Calculated properties

According to PBE, Mn3Sn in P63/mmc (remark: doubtful) has a density of states within about 0.2 eV of the Fermi level of 0.852 states/eV per atom and a spin polarisation near the Fermi level of 2.67 %.
According to PBEsol, the (001) surface of Al4GeO8 in C2/m (7.6 Å film) has a surface energy of 1.51 J/m2.
According to PBEsol, the point defect Mn_Ru in Ru2CoNiAl4 in R-3m, rhombohedral (substitution level 1/8) has a density of states within about 0.4 eV of the Fermi level of 0.335 states/eV per atom, a net spin moment of the cell of 0.001 μB, a largest spin moment on one atom of 0.001 μB and a spin polarisation near the Fermi level of -2.77 %.
At the PBE0@PBE level, β-germanium(IV) nitride (0001) (7.7 Å slab) shows a computed band gap of 2.70 eV.
According to AM05, lutetium nickel borocarbide (100) in I4/mmm, tetragonal (6.9 Å slab) (remark: doubtful: it includes the strain energy of another functional's geometry) has a surface energy of 2.72 J/m2.
As measured, ZnF2 (P42/mnm) has a band gap of 7.0 eV. At the HSE06@PBE level, rutile zinc difluoride in P42/mnm, tetragonal shows a computed band gap of 6.07 eV.
At the PBEsol level, Si2CGe in I-42d shows a volume of 14.9 Å³/atom.
According to PBEsol, a (100) surface slab of W2Ga5 (about 14 Å thick, with aluminum in place of the outermost gallium) has a density of states within about 0.2 eV of the Fermi level of 0.551 states/eV per atom.
According to WC, the point defect Zr_Nb in TaNbO5 in P2/m, monoclinic (substitution level 1/4) has a computed widest gap near the Fermi level of 1.903 eV and a computed gap between filled and empty levels of 0.000 eV.
According to PBEsol, an ultrathin sheet of TiPtSe2Te2 (remark: doubtful) has a work function of 4.96 eV.
At the PBE level, LaYTe6 in Amm2 (remark: doubtful: it includes the strain energy of another functional's geometry) shows a formation energy of -0.97 eV/atom.
According to r2SCAN, the point defect Cl_O (site 1 of 2) in Rh2O3(II)-type indium sesquioxide (substitution level 1/24) has a lattice constant a of 8.142 Å, a lattice constant b of 5.565 Å, a lattice constant c of 5.649 Å, a mean distance from the doped site to its 4 nearest neighbours of 2.523 Å and a change in volume per atom of 3.687 %.